First-principles data

Calculations on beryllium in place of an molybdenum atom in amorphous MoN (site-averaged) with DFT (r2SCAN) (remark: a learned potential made the glass) yield an atomic magnetic moment of Be of 0 Bohr magnetons and a nearest-neighbor distance of Be of 1.67 angstrom.